First-principles data

crystal	space group	functional	computed band gap [eV]
AlTe (aluminum telluride)	R-3m	HSE06+D3(BJ)	1.6